NaCeBe2H8 (R-3, no. 148) by r2SCAN meta-GGA -> n(Ce 5d) per atom summed over filled states 1.7, Ce 5d-band center vs. VBM (occupied states) -4.24 eV, n(Ce 4f) per atom summed over filled states 1.2, Ce 4f-band center vs. VBM (occupied states) -0.30 eV, n(H 1s) per atom summed over filled states 1.1, H 1s-band center vs. VBM (occupied states) -4.04 eV
SrCl2·2H2O (C2/c) by r2SCAN+rVV10 -> m*e (∥ layers) 0.42 m0, DOS effective mass md* of the conduction band 0.41 m0, effective density of states for electrons at T = 300 K 6.5e+18 cm⁻³, ΔE to next CB 1.55 eV, valence-band hole effective mass 2.2 m0, intralayer hole effective mass 1.6 m0
Zr10WSb5 (I422, no. 97) by r2SCAN meta-GGA -> ρλ product along the least favorable axis 52.1 ×10⁻¹⁶ Ω m²
AgCuHgGeS4 (I-4, no. 82) by r2SCAN meta-GGA -> S quadrupolar coupling constant CQ (absolute value) 19.8 MHz, position of the highest-frequency peak in the sulfur NQR spectrum 10.5 MHz